## product complex of the gas-phase abstraction Sc(acac)3 + OH → Sc(CH3C(O)CHC(CH2)O)(acac)2 + H2O, doublet; acac: acetylacetonate
r2SCAN-D4//ωB97X-D3(BJ) results
remark: not checked against measurements
H − H(separated reactants) at 298 K: -137.7 kJ/mol

## pre-reaction complex of the gas-phase ligand exchange CoCl₂ + SiH₂I₂ → CoClI + SiH₂ClI, quartet
PBE0-D3(BJ)//ωB97X-D3(BJ) results
remark: not checked against measurements
H − H(separated reactants) at 298 K: -55.3 kJ/mol

## the product complex of the gas-phase ligand exchange WH3F3 + SiH4 → WH4F2 + SiH3F, singlet
ωB97M-V//ωB97X-D3(BJ) results
remark: not checked against measurements
H − H(separated reactants) at 298 K: -13.2 kJ/mol

## gas-phase ligand-exchange intermediate (reactants ReF₆ + AlH(CH₃)₂, products ReHF₅ + Al(CH₃)₂F), doublet, with both the old and the new bonds
PW6B95-D3(BJ)//ωB97X-D3(BJ) results
remark: not checked against measurements; strong spin-orbit coupling is left out
H − H(separated reactants) at 298 K: -143.1 kJ/mol